{"compound": "polar orthorhombic (Pca21) HfO2 with Mg on 3.12% of the cation sites and compensating vacancies on 1.56% of the O sites", "system": "(001) film at -3% biaxial strain, one quasi-random Hf31MgO63 cell, uniform polarization reversal through the tetragonal structure", "method": "r²SCAN+rVV10", "remark": "this method missed its lab check; real films switch at far lower fields", "Ec (intrinsic, max. path slope, forward) [MV/cm]": 17.6, "intrinsic Ec from the steepest slope of the path (backward) [MV/cm]": 15.7}